Calculated properties

When a neutral La antisite on the Pd site (site 2 of 3) in La2Pd4Zn3In (P-4m2) (cell size N_atoms = 30) is calculated with HSE06, the near-Fermi-level density of states (DOS, window half-width ≈ 0.4 eV) is 0.538 states/eV per atom.

When Sc2V3O8(100) surface (C2/m) (14.9 Å slab) is calculated with r2SCAN, the largest single-site spin moment (m_max) is 1.487 Bohr magnetons.

When U2N2Te(101) surface (I4/mmm) (7.3 Å slab) is calculated with PBEsol+SOC, the near-Fermi-level density of states (DOS, window half-width ≈ 0.2 eV) is 1.742 states/eV per atom, the largest single-site spin moment (m_max) is 1.650 Bohr magnetons and the maximum absolute m_orb over all atomic sites is 2.533 Bohr magnetons.

We ran vdW-DF-C09 on Hf2TaS5Te (P1) and found that its near-Fermi-level density of states (DOS, window half-width ≈ 0.4 eV) is 0.351 states/eV per atom.

We ran r2SCAN+rVV10 on Ni2V2O7 (C2/c) (remark: not the ground state) and found that its directionally averaged hole effective mass (harmonic mean) is 2.658 m₀ and its largest single-site spin moment (m_max) is 1.630 Bohr magnetons.

We ran HSE06 on the (111) surface of UGe3 (Pm-3m) (9.6 Å film) and found that its calculated band gap Eg is 0.00 eV. In experiments on bulk UGe3 (Pm-3m), the band gap is 0 eV (a metal, no gap).

We ran HSE12s on Fr2SnI4(100) surface (I4/mmm) (12.3 Å slab) and found that its calculated Eg (direct) is 1.783 eV.

When Zn substituting for Cu in CoAg2Cu (Pmm2) (1 in 8) is calculated with r2SCAN (remark: doubtful: the cells may be in different spin or electronic states, so their differences needn't come from the stated change), the substitution energy E_sub is -0.95 eV.

When SrGeV2O8(110) surface (C2/m) (9.2 Å slab) is calculated with BLYP, the VBM depth below vacuum is 8.00 eV.

When Ag2Cu3(0001) surface (R-3m) (10.7 Å slab) is calculated with r2SCAN, the near-Fermi-level density of states (DOS, window half-width ≈ 0.2 eV) is 0.280 states/eV per atom.

When a neutral Cr vacancy (next to 4 Cr and 8 Ni) in Cr3Ni5 (Cmmm) (32-atom cell, Ni-rich) is calculated with PBEsol (remark: doubtful), the formation energy E_f is 2.01 eV.

When Ru at the Rh position in Ir2RhGa4 (I4/mmm) (sublattice concentration 1/4) is calculated with HSE06, the near-Fermi-level density of states (DOS, window half-width ≈ 0.4 eV) is 0.303 states/eV per atom.

When Ti4IrAu(110) surface (P4/mmm) (6.4 Å slab) is calculated with r2SCAN, the surface energy is 2.14 J m-2.

We ran r2SCAN on LaScIn (P4/nmm) and found that its V/N is 30.1 A^3/atom.

We ran r2SCAN+D3(BJ)-ATM on a 2D sheet of WMoS3Se (Pmc21) (1 monolayer) and found that its energy of cleavage is 0.32 J m-2.

When Sn at the Pb position (site 1 of 2) in Pb3O4 (Pbam) (sublattice concentration 1/12) is calculated with optB88-vdW, the calculated width of the largest electronic gap close to EF is 1.026 eV and the calculated ε(lowest unoccupied) − ε(highest occupied) is 1.026 eV. Experiment gives undoped Pb3O4 (red lead, P42/mbc) a band gap of 2.14 eV.